Relaxed structures from a DFT study of the reaction Mo(CH2CHCH2)4* → Mo(CH2CHCH2)3(CH2CHCH)* + H* on Mo(110) precovered with 2.9 CH2CHCH2 per nm²

They can include metastable forms and reference structures, such as a clean host or a free molecule. Learned potentials proposed many of the starting structures, and made any amorphous part.

A slab (C15H25Mo100), relaxed in rev-vdW-DF2 with the first 50 atoms held:
140
Lattice="13.6343 0 0 -4.5448 12.8545 0 0 0 27.5" pbc="T T F"
Mo 0 0 6
Mo 2.727 0 6
Mo 5.454 0 6
Mo 8.181 0 6
Mo 10.907 0 6
Mo -0.909 2.571 6
Mo 1.818 2.571 6
Mo 4.545 2.571 6
Mo 7.272 2.571 6
Mo 9.998 2.571 6
Mo -1.818 5.142 6
Mo 0.909 5.142 6
Mo 3.636 5.142 6
Mo 6.363 5.142 6
Mo 9.089 5.142 6
Mo -2.727 7.713 6
Mo 0 7.713 6
Mo 2.727 7.713 6
Mo 5.454 7.713 6
Mo 8.181 7.713 6
Mo -3.636 10.284 6
Mo -0.909 10.284 6
Mo 1.818 10.284 6
Mo 4.545 10.284 6
Mo 7.272 10.284 6
Mo 0.909 1.286 8.226
Mo 3.636 1.286 8.226
Mo 6.363 1.286 8.226
Mo 9.089 1.286 8.226
Mo 11.816 1.286 8.226
Mo 0 3.856 8.226
Mo 2.727 3.856 8.226
Mo 5.454 3.856 8.226
Mo 8.181 3.856 8.226
Mo 10.907 3.856 8.226
Mo -0.909 6.427 8.226
Mo 1.818 6.427 8.226
Mo 4.545 6.427 8.226
Mo 7.272 6.427 8.226
Mo 9.999 6.427 8.226
Mo -1.818 8.998 8.226
Mo 0.909 8.998 8.226
Mo 3.636 8.998 8.226
Mo 6.363 8.998 8.226
Mo 9.089 8.998 8.226
Mo -2.727 11.569 8.226
Mo 0 11.569 8.226
Mo 2.727 11.569 8.226
Mo 5.454 11.569 8.226
Mo 8.181 11.569 8.226
Mo 7.295 2.547 10.441
Mo 1.821 2.582 10.441
Mo 4.542 2.584 10.447
Mo -2.711 7.701 10.434
Mo 5.437 7.725 10.43
Mo -0.906 10.281 10.444
Mo 1.812 10.281 10.444
Mo 0.913 12.853 10.444
Mo 9.074 12.851 10.433
Mo 2.705 0.016 10.477
Mo 8.187 0.002 10.451
Mo 10.903 0.022 10.48
Mo -0.9 2.554 10.484
Mo 10.005 2.558 10.46
Mo 0.911 5.141 10.462
Mo 3.623 5.141 10.455
Mo 6.36 5.149 10.46
Mo 9.094 5.126 10.452
Mo 11.81 5.146 10.456
Mo 0.006 7.706 10.46
Mo 2.738 7.706 10.482
Mo 8.178 7.71 10.468
Mo -3.634 10.28 10.453
Mo 4.547 10.281 10.483
Mo 7.273 10.294 10.454
Mo 3.686 1.231 12.589
Mo 6.305 1.311 12.582
Mo 2.758 3.831 12.626
Mo 5.492 3.841 12.565
Mo 11.005 3.848 12.602
Mo 0.041 3.87 12.593
Mo 8.206 3.88 12.618
Mo -0.907 6.428 12.63
Mo 7.254 6.443 12.573
Mo 1.77 6.509 12.63
Mo -1.829 9.002 12.59
Mo 0.875 9.049 12.598
Mo 3.595 9.041 12.613
Mo 9.164 8.986 12.582
Mo -2.676 11.548 12.584
Mo 5.411 11.549 12.588
Mo 8.19 11.525 12.6
Mo -0.001 11.557 12.598
Mo 2.705 11.614 12.64
Mo 11.812 1.297 12.673
Mo 4.538 6.4 12.713
Mo 9.973 6.423 12.72
Mo 6.395 8.996 12.703
Mo 0.908 1.236 12.754
Mo 9.095 1.307 12.798
C 7.475 0.495 14.417
C 4.38 4.753 14.422
C 8.504 5.549 14.395
C 7.886 9.81 14.385
C 0.996 2.948 14.477
C 10.998 5.421 14.513
C 5.413 9.975 14.545
C 13.19 0.927 14.635
H 8.389 4.436 14.646
C 3.22 6.949 14.551
H 6.46 0.916 14.69
H 0.064 3.587 14.679
H 3.434 4.215 14.7
H 10.961 4.295 14.683
H 2.227 6.425 14.732
H 7.988 10.909 14.654
H 5.511 11.081 14.717
H 12.339 1.642 14.779
H 5.231 4.156 14.831
H 7.621 6.079 14.826
C 6.622 9.225 14.847
H 8.78 9.278 14.798
H 2.948 12.269 14.755
C 0.834 1.56 14.91
C 9.773 6.125 14.86
C 4.396 6.153 14.863
C 9.895 1.013 15.028
C 8.519 1.366 14.959
H 1.844 3.437 14.977
H -1.714 5.813 14.981
H 3.173 7.94 15.025
H 4.487 9.632 15.032
H 8.481 12.84 15.168
H 5.648 12.846 15.278
H 8.177 2.314 15.381
H 10.53 1.763 15.503
H 6.619 8.386 15.546
H 1.544 1.114 15.608
H 5.154 6.512 15.562
H 9.778 6.955 15.57
